Computed values

compound & case & functional & remark & Cl 2p3/2 XPS chemical shift referenced to the Cl atom bonded to Si in the free SiH3Cl molecule [eV] \\
\hline
am-HfO2 with a surface OH concentration of 6.7 per nm² & Cl atom (bonded to Si; accepting 2 H bonds from O) of intact adsorbed SiH3Cl, adsorbed at an areal density of 0.84/nm² & HSE06 ΔSCF on r²SCAN+rVV10 geometries & not checked against measurements; one small patch, and a learned potential made the glass; at best metastable, as a reacted form is lower & -3.51 \\